Computed values

[rev-vdW-DF2//r²SCAN+rVV10] bare TiN(100) slab, reaction TiI4 → TiI3* + I*, simulation cell cross-section 1.16 nm² (remark: r2SCAN+rVV10 missed its lab check on barriers): activation barrier from the adsorbed state = 0.74 eV, ΔETS (vs. separated reactants) = -3.10 eV
[harmonic transition-state theory on optB88-vdW//rev-vdW-DF2] elementary step HCHO* + * → HCO* + H* on tetragonal MoSi2(112) with Si termination (remark: the same calculation in rev-vdW-DF2 missed its lab check on barriers): 200 °C forward rate constant, log10(k/s⁻¹) = 1.5, 300 °C forward rate constant, log10(k/s⁻¹) = 3.5, 400 °C forward rate constant, log10(k/s⁻¹) = 4.9, log10 of the site-normalized backward rate constant in s⁻¹ at unit coverages, 300 °C = 4.8, common logarithm of the reaction probability per molecule striking the surface from the gas at 300 °C = 0.0
[PBEsol ΔSCF on r²SCAN+rVV10 geometries] pristine Ru(0001), Ru atom (bonded to 8 C, and to 3 Ru of the surface) of intact adsorbed RuCp2, adsorbed at a surface density of 0.99 × 10¹⁴ per cm² (remark: its lab check passed, but had no case like this; partly dissociated, with a bond stretched by over 18%; at best metastable, as a reacted form is lower; less sure for a transition metal in a compound): Ru 3d5/2 BE (vs. EF, one-point calibration to experiment) = 279.93 eV, ΔEB(Ru 3d5/2) relative to the substrate line = -0.06 eV
[r²SCAN+rVV10] amorphous Si3N4 with 4.3 NH2 and 4.3 NH per nm², reaction [C5H7O2]* + Ru(dmbd)(CO)3 → [C5H7O2]Ru(dmbd)(CO)2* + CO (Ru(dmbd)(CO)3 = tricarbonyl(2,3-dimethylbutadiene)ruthenium) at a full inhibitor layer of acetylacetone (enol) (bound by Hacac + NH2* → C5H7O2* + NH3; 3.4 per nm²), 1.16 nm² cell (remark: an unconfirmed saddle; one patch of a glass that a learned potential made; the slab has a lower form): dTS(Ru–O), reacting atoms = 2.60 Å, dTS(Ru–C), reacting atoms = 2.47 Å
[harmonic transition-state theory on optB88-vdW//rev-vdW-DF2] reaction AlH(dmap)* → AlH* + dmap* on Al/Ni-terminated NiAl(110), dmap: 1-dimethylamino-2-propoxide (remark: the same calculation in rev-vdW-DF2 missed its lab check on barriers): 200 °C forward rate constant, log10(k/s⁻¹) = -3.6, 300 °C forward rate constant, log10(k/s⁻¹) = -0.6, 400 °C forward rate constant, log10(k/s⁻¹) = 1.5, log10 of the site-normalized backward rate constant in s⁻¹ at unit coverages, 300 °C = 6.8
[DFT (r2SCAN)] substitutional Cl on Ru sites at the Σ3 (111)[1-10] STGB in CsCl-structured RuAl, with 1.62 solute atoms per square nanometre (remark: not checked against measurements): segregation energy from the same sort of site in bulk RuAl (negative if bound) at the most stable site = -0.89 eV
[r²SCAN+rVV10] unsupported 6-cation-layer ZrO2 (110) slab cleaved from the tetragonal P42/nmc phase, top and bottom surfaces each with 3 H2O added per 26 Å², Miller indices of the 3.6 × 3.6 × 5.2 Å cell (remark: not checked against measurements): cation interlayer relaxation Δd_1,2 vs. bulk (counted from the surface inward, top and bottom averaged) = 0.0 %, cation interlayer relaxation Δd_2,3 vs. bulk (counted from the surface inward, top and bottom averaged) = -0.2 %, cation interlayer relaxation Δd_3,4 vs. bulk (counted from the surface inward, top and bottom averaged) = 0.2 %
[ωB97M-V//PBE0-D3(BJ)] gas-phase reaction LaCp2(OtBu) → LaCp2 + OtBu (remark: not checked against measurements): BDE at 298 K = 487.2 kJ/mol, ΔG (298 K, 1 bar) = 444 kJ/mol, ΔG (500 K, 1 bar) = 411 kJ/mol, ΔG (700 K, 1 bar) = 378 kJ/mol
[DFT (PBEsol)] otherwise hydrogen-terminated Ge(110) surface, band of the antisymmetric deformation of SiH3 bonded to Ge (2 modes per cell) at the reacting site after the step SiH4(g) → SiH3* + H* (at two bonded surface atoms (bare Ge and bare Ge)), supercell cross-section 1.4 nm² (remark: the product may have lower forms): harmonic band position averaged over modes with intensities as weights = 880 cm-1
[optB88-vdW//rev-vdW-DF2] MoOCl3* on Si-terminated Mo5Si3(110) (remark: the same calculation in rev-vdW-DF2 missed its lab check; a bond is so stretched that an adsorbate may be little more than its pieces): adsorbate binding energy (negative = attractive) = -3.34 eV, formation energy ΔEf with respect to solid molybdenum and gaseous HCl, H2O and H2 = -4.09 eV
[DFT (PBEsol)] zinc-blende GaP, W replacing Ga (WGa), in the q = -1 charge state (remark: from a small supercell, whose images affect the defect strongly): isotropic on-site force constant of W = 23.3 eV/Å²
[LAK on r²SCAN geometries] a-In-Zn-O (cation ratio In:Zn = 1:3), Zn atom (bonded to 4 O and 1 H; to 5 O without the defect; 1.82 Å from the defect) at an O vacancy holding one H (charge +1; as H on metal; the missing O was bonded to 2 In and 2 Zn; nearest metals Zn at 1.8 Å, Zn at 2.3 Å, In at 2.5 Å, In at 2.6 Å and Zn at 2.8 Å) (remark: such values missed their lab check; a learned potential made the glass): ⁶⁷Zn quadrupolar coupling constant C_Q = 14.4 MHz
[optB88-vdW//rev-vdW-DF2] *Mo(NH3)(PF3) → *Mo(PF3) + *NH3 on β-Mo2N(001) (Mo/N-terminated) (remark: this method puts whole depositions too far uphill; the program warned about an electronic state): reaction energy at infinite separation of the adsorbed species = -0.05 eV
[DFT (r2SCAN)] a-In-Zn-O (cation ratio In:Zn = 1:2), Zn atom (bonded to 5 O; 3.86 Å from the defect) at an O vacancy holding one H (charge -1; as H on metal; the missing O was bonded to 1 In and 3 Zn; nearest metals In at 1.9 Å, Zn at 1.9 Å, Zn at 2.3 Å, Zn at 2.4 Å and Zn at 3.6 Å) (remark: such values missed their lab check; a learned potential made the glass; it may ionize in a larger cell; metals trap two of the electrons, and in HSE06 such forms are almost never as stable as charge +1; the sign means little, as η is near 1): ⁶⁷Zn quadrupolar coupling constant C_Q = -14.2 MHz, asymmetry ηQ of the quadrupole coupling tensor = 0.93
[r²SCAN ΔSCF on r²SCAN+rVV10 geometries] amorphous InGaZnO4 with 6.9 OH per nm², C atom (in CH4GaO; bonded to 3 H and Ga) of the adsorbed product of the step O-GaMe2* + H2O → O-GaMe(OH)* + CH4 (earlier: GaMe3 binds at O-H and loses Me as CH4), coverage 0.86 per nm² (remark: its lab check passed, but had no case like this; one small patch, and a learned potential made the glass; the surface is metastable, as it has a lower form; the product may have lower forms): C 1s core-level binding energy (CLBE, from the surface's pre-adsorption vacuum level, aligned to one measured peak) = 289.45 eV
[scalar-relativistic LDA] H–Ge pair (neutral atoms, isolated), pair energy minus the sum of the isolated-atom energies, lowest state found (remark: not checked against measurements): interatomic potential at 0.05 Å = 6269.0 eV, interatomic potential at 0.07 Å = 3936.7 eV, interatomic potential at 0.1 Å = 2314.4 eV, interatomic potential at 0.125 Å = 1620.9 eV, interatomic potential at 0.15 Å = 1186.9 eV, interatomic potential at 0.2 Å = 685.4 eV